Calculated properties

scalar-relativistic CCSD(T) gives a free pair of neutral aluminum and manganese atoms (lowest electronic state found, head-on collision, by centre-of-mass energy) (remark: not checked against measurements; less sure, as one determinant describes the pair poorly) a distance of closest approach r0 at E = 30 eV of 1.166 angstrom. scalar-relativistic PBE0 gives a free pair of neutral lanthanum and hafnium atoms (lowest electronic state found, head-on collision, by centre-of-mass energy) (remark: not checked against measurements) a distance of closest approach r0 at E = 300 eV of 1.000 angstrom, a distance of closest approach r0 at E = 1000 eV of 0.749 angstrom and a distance of closest approach r0 at E = 3000 eV of 0.554 angstrom. scalar-relativistic LDA predicts that an isolated pair of neutral Ga and Ir atoms (lowest electronic state found, head-on collision, by centre-of-mass energy) (remark: not checked against measurements) has a distance of closest approach r0 at E = 300 eV of 0.887 angstrom, a distance of closest approach r0 at E = 1000 eV of 0.664 angstrom and a distance of closest approach r0 at E = 3000 eV of 0.4914 angstrom. scalar-relativistic r2SCAN predicts that a free pair of neutral hydrogen and lanthanum atoms (lowest electronic state found, head-on collision, by centre-of-mass energy) (remark: not checked against measurements) has a distance of closest approach r0 at E = 300 eV of 0.3727 angstrom, a distance of closest approach r0 at E = 1000 eV of 0.2165 angstrom and a distance of closest approach r0 at E = 3000 eV of 0.116 angstrom. scalar-relativistic PBE0 predicts that a free pair of neutral copper and lanthanum atoms (lowest electronic state found, head-on collision, by centre-of-mass energy) (remark: not checked against measurements) has a distance of closest approach r0 at E = 1000 eV of 0.641 angstrom and a distance of closest approach r0 at E = 3000 eV of 0.459 angstrom. scalar-relativistic LDA gives a free pair of neutral gallium and osmium atoms (lowest electronic state found, head-on collision, by centre-of-mass energy) (remark: not checked against measurements; lacks spin-orbit coupling, which matters here) a distance of closest approach r0 at E = 1 eV of 1.761 angstrom, a distance of closest approach r0 at E = 3 eV of 1.700 angstrom, a distance of closest approach r0 at E = 10 eV of 1.562 angstrom, a distance of closest approach r0 at E = 30 eV of 1.363 angstrom and a distance of closest approach r0 at E = 100 eV of 1.110 angstrom. scalar-relativistic ωB97M-V predicts that a free pair of neutral silicon and technetium atoms (lowest electronic state found, head-on collision, by centre-of-mass energy) (remark: not checked against measurements) has a distance of closest approach r0 at E = 1 eV of 1.660 angstrom, a distance of closest approach r0 at E = 3 eV of 1.595 angstrom, a distance of closest approach r0 at E = 10 eV of 1.450 angstrom, a distance of closest approach r0 at E = 30 eV of 1.252 angstrom, a distance of closest approach r0 at E = 100 eV of 1.001 angstrom and a distance of closest approach r0 at E = 300 eV of 0.761 angstrom. scalar-relativistic MP2 predicts that a free pair of neutral argon and lutetium atoms (lowest electronic state found, head-on collision, by centre-of-mass energy) (remark: not checked against measurements) has a distance of closest approach r0 at E = 1000 eV of 0.588 angstrom. scalar-relativistic ωB97M-V gives a free pair of neutral lanthanum and osmium atoms (lowest electronic state found, head-on collision, by centre-of-mass energy) (remark: not checked against measurements) a distance of closest approach r0 at E = 1000 eV of 0.765 angstrom and a distance of closest approach r0 at E = 3000 eV of 0.566 angstrom. scalar-relativistic ωB97M-V predicts that a free pair of neutral titanium and rubidium atoms (lowest electronic state found, head-on collision, by centre-of-mass energy) (remark: not checked against measurements) has a distance of closest approach r0 at E = 1 eV of 2.316 angstrom, a distance of closest approach r0 at E = 3 eV of 2.006 angstrom, a distance of closest approach r0 at E = 10 eV of 1.679 angstrom, a distance of closest approach r0 at E = 30 eV of 1.385 angstrom, a distance of closest approach r0 at E = 100 eV of 1.070 angstrom and a distance of closest approach r0 at E = 300 eV of 0.813 angstrom. scalar-relativistic Hartree-Fock gives a free pair of neutral manganese and iridium atoms (lowest electronic state found, head-on collision, by centre-of-mass energy) (remark: not checked against measurements) a distance of closest approach r0 at E = 300 eV of 0.856 angstrom, a distance of closest approach r0 at E = 1000 eV of 0.644 angstrom and a distance of closest approach r0 at E = 3000 eV of 0.4654 angstrom. scalar-relativistic r2SCAN predicts that a free pair of neutral germanium and platinum atoms (lowest electronic state found, head-on collision, by centre-of-mass energy) (remark: not checked against measurements) has a distance of closest approach r0 at E = 1000 eV of 0.674 angstrom and a distance of closest approach r0 at E = 3000 eV of 0.4987 angstrom. scalar-relativistic Hartree-Fock predicts that a free pair of neutral helium and bismuth atoms (lowest electronic state found, head-on collision, by centre-of-mass energy) (remark: not checked against measurements; lacks spin-orbit coupling, which matters here) has a distance of closest approach r0 at E = 1 eV of 2.223 angstrom, a distance of closest approach r0 at E = 3 eV of 1.802 angstrom, a distance of closest approach r0 at E = 10 eV of 1.299 angstrom, a distance of closest approach r0 at E = 30 eV of 1.008 angstrom, a distance of closest approach r0 at E = 100 eV of 0.725 angstrom and a distance of closest approach r0 at E = 300 eV of 0.501 angstrom. scalar-relativistic MP2 predicts that a free pair of neutral beryllium and antimony atoms (lowest electronic state found, head-on collision, by centre-of-mass energy) (remark: not checked against measurements) has a distance of closest approach r0 at E = 1 eV of 1.777 angstrom, a distance of closest approach r0 at E = 3 eV of 1.636 angstrom, a distance of closest approach r0 at E = 10 eV of 1.393 angstrom, a distance of closest approach r0 at E = 30 eV of 1.100 angstrom, a distance of closest approach r0 at E = 100 eV of 0.809 angstrom and a distance of closest approach r0 at E = 300 eV of 0.587 angstrom. scalar-relativistic CCSD(T) predicts that an isolated pair of neutral Cl and Rh atoms (lowest electronic state found, head-on collision, by centre-of-mass energy) (remark: not checked against measurements) has a distance of closest approach r0 at E = 1 eV of 1.670 angstrom, a distance of closest approach r0 at E = 3 eV of 1.601 angstrom, a distance of closest approach r0 at E = 10 eV of 1.452 angstrom, a distance of closest approach r0 at E = 30 eV of 1.254 angstrom, a distance of closest approach r0 at E = 100 eV of 1.009 angstrom and a distance of closest approach r0 at E = 300 eV of 0.794 angstrom. scalar-relativistic ωB97M-V predicts that a free pair of neutral sulfur and rhenium atoms (lowest electronic state found, head-on collision, by centre-of-mass energy) (remark: not checked against measurements; lacks spin-orbit coupling, which matters here) has a distance of closest approach r0 at E = 1 eV of 1.669 angstrom, a distance of closest approach r0 at E = 3 eV of 1.613 angstrom, a distance of closest approach r0 at E = 10 eV of 1.481 angstrom, a distance of closest approach r0 at E = 30 eV of 1.298 angstrom and a distance of closest approach r0 at E = 100 eV of 1.049 angstrom. scalar-relativistic LDA gives a free pair of neutral argon and zirconium atoms (lowest electronic state found, head-on collision, by centre-of-mass energy) (remark: not checked against measurements) a distance of closest approach r0 at E = 1000 eV of 0.548 angstrom and a distance of closest approach r0 at E = 3000 eV of 0.3754 angstrom. scalar-relativistic Hartree-Fock gives a free pair of neutral selenium and rhodium atoms (lowest electronic state found, head-on collision, by centre-of-mass energy) (remark: not checked against measurements) a distance of closest approach r0 at E = 1 eV of 1.943 angstrom, a distance of closest approach r0 at E = 3 eV of 1.818 angstrom, a distance of closest approach r0 at E = 10 eV of 1.605 angstrom, a distance of closest approach r0 at E = 30 eV of 1.375 angstrom, a distance of closest approach r0 at E = 100 eV of 1.119 angstrom and a distance of closest approach r0 at E = 300 eV of 0.886 angstrom. scalar-relativistic CCSD(T) predicts that an isolated pair of neutral Ca and La atoms (lowest electronic state found, head-on collision, by centre-of-mass energy) (remark: not checked against measurements; less sure, as one determinant describes the pair poorly) has a distance of closest approach r0 at E = 1 eV of 2.612 angstrom and a distance of closest approach r0 at E = 3 eV of 2.195 angstrom. scalar-relativistic MP2 gives a free pair of neutral sulfur and tin atoms (lowest electronic state found, head-on collision, by centre-of-mass energy) (remark: not checked against measurements) a distance of closest approach r0 at E = 1000 eV of 0.572 angstrom and a distance of closest approach r0 at E = 3000 eV of 0.3862 angstrom. scalar-relativistic ωB97M-V gives an isolated pair of neutral Be and O atoms (lowest electronic state found, head-on collision, by centre-of-mass energy) (remark: not checked against measurements) a distance of closest approach r0 at E = 1 eV of 0.989 angstrom, a distance of closest approach r0 at E = 3 eV of 0.952 angstrom, a distance of closest approach r0 at E = 10 eV of 0.863 angstrom, a distance of closest approach r0 at E = 30 eV of 0.726 angstrom, a distance of closest approach r0 at E = 100 eV of 0.500 angstrom and a distance of closest approach r0 at E = 300 eV of 0.317 angstrom. scalar-relativistic Hartree-Fock predicts that a free pair of neutral technetium and gold atoms (lowest electronic state found, head-on collision, by centre-of-mass energy) (remark: not checked against measurements) has a distance of closest approach r0 at E = 1 eV of 2.135 angstrom, a distance of closest approach r0 at E = 3 eV of 2.011 angstrom, a distance of closest approach r0 at E = 10 eV of 1.784 angstrom, a distance of closest approach r0 at E = 30 eV of 1.517 angstrom, a distance of closest approach r0 at E = 100 eV of 1.213 angstrom and a distance of closest approach r0 at E = 300 eV of 0.973 angstrom. scalar-relativistic r2SCAN gives an isolated pair of neutral Cl and Ar atoms (lowest electronic state found, head-on collision, by centre-of-mass energy) (remark: not checked against measurements) a distance of closest approach r0 at E = 1000 eV of 0.4473 angstrom and a distance of closest approach r0 at E = 3000 eV of 0.2864 angstrom. scalar-relativistic LDA predicts that a free pair of neutral fluorine and tellurium atoms (lowest electronic state found, head-on collision, by centre-of-mass energy) (remark: not checked against measurements) has a distance of closest approach r0 at E = 1 eV of 1.453 angstrom, a distance of closest approach r0 at E = 3 eV of 1.408 angstrom, a distance of closest approach r0 at E = 10 eV of 1.304 angstrom, a distance of closest approach r0 at E = 30 eV of 1.151 angstrom, a distance of closest approach r0 at E = 100 eV of 0.938 angstrom and a distance of closest approach r0 at E = 300 eV of 0.706 angstrom. scalar-relativistic Hartree-Fock gives a free pair of neutral oxygen and iridium atoms (lowest electronic state found, head-on collision, by centre-of-mass energy) (remark: not checked against measurements; lacks spin-orbit coupling, which matters here) a distance of closest approach r0 at E = 1 eV of 1.479 angstrom, a distance of closest approach r0 at E = 3 eV of 1.402 angstrom, a distance of closest approach r0 at E = 10 eV of 1.261 angstrom, a distance of closest approach r0 at E = 30 eV of 1.090 angstrom and a distance of closest approach r0 at E = 100 eV of 0.875 angstrom. scalar-relativistic PBE0 gives a free pair of neutral sulfur and bismuth atoms (lowest electronic state found, head-on collision, by centre-of-mass energy) (remark: not checked against measurements) a distance of closest approach r0 at E = 300 eV of 0.863 angstrom, a distance of closest approach r0 at E = 1000 eV of 0.619 angstrom and a distance of closest approach r0 at E = 3000 eV of 0.4301 angstrom. scalar-relativistic LDA gives an isolated pair of neutral Cd and Te atoms (lowest electronic state found, head-on collision, by centre-of-mass energy) (remark: not checked against measurements) a distance of closest approach r0 at E = 1 eV of 2.029 angstrom, a distance of closest approach r0 at E = 3 eV of 1.920 angstrom, a distance of closest approach r0 at E = 10 eV of 1.726 angstrom, a distance of closest approach r0 at E = 30 eV of 1.496 angstrom, a distance of closest approach r0 at E = 100 eV of 1.227 angstrom and a distance of closest approach r0 at E = 300 eV of 0.986 angstrom. scalar-relativistic CCSD(T) gives an isolated pair of neutral Mg and Fe atoms (lowest electronic state found, head-on collision, by centre-of-mass energy) (remark: not checked against measurements; less sure, as one determinant describes the pair poorly) a distance of closest approach r0 at E = 30 eV of 1.147 angstrom. scalar-relativistic LDA gives a free pair of neutral oxygen and palladium atoms (lowest electronic state found, head-on collision, by centre-of-mass energy) (remark: not checked against measurements) a distance of closest approach r0 at E = 1 eV of 1.360 angstrom, a distance of closest approach r0 at E = 3 eV of 1.314 angstrom, a distance of closest approach r0 at E = 10 eV of 1.207 angstrom, a distance of closest approach r0 at E = 30 eV of 1.051 angstrom, a distance of closest approach r0 at E = 100 eV of 0.837 angstrom and a distance of closest approach r0 at E = 300 eV of 0.645 angstrom. scalar-relativistic MP2 predicts that a free pair of neutral potassium and mercury atoms (lowest electronic state found, head-on collision, by centre-of-mass energy) (remark: not checked against measurements) has a distance of closest approach r0 at E = 1000 eV of 0.633 angstrom and a distance of closest approach r0 at E = 3000 eV of 0.4444 angstrom. scalar-relativistic LDA predicts that a free pair of neutral cobalt and osmium atoms (lowest electronic state found, head-on collision, by centre-of-mass energy) (remark: not checked against measurements) has a distance of closest approach r0 at E = 300 eV of 0.849 angstrom, a distance of closest approach r0 at E = 1000 eV of 0.645 angstrom and a distance of closest approach r0 at E = 3000 eV of 0.4705 angstrom. scalar-relativistic ωB97M-V gives a free pair of neutral lithium and gallium atoms (lowest electronic state found, head-on collision, by centre-of-mass energy) (remark: not checked against measurements) a distance of closest approach r0 at E = 1000 eV of 0.2688 angstrom and a distance of closest approach r0 at E = 3000 eV of 0.1596 angstrom.